compound; theory; remark; reaction enthalpy at 298 K [kJ/mol]
gas-phase reaction SiMe3(OEt) → SiMe3(OH) + C2H4; ωB97M(2)//PBE0-D3(BJ); not checked against measurements; 58.4